DFT (r2SCAN) run on VMnCuO4 (Cmcm, No. 63), start: r²SCAN finished: E_g (r2SCAN starting point of G0W0) = 1.33 eV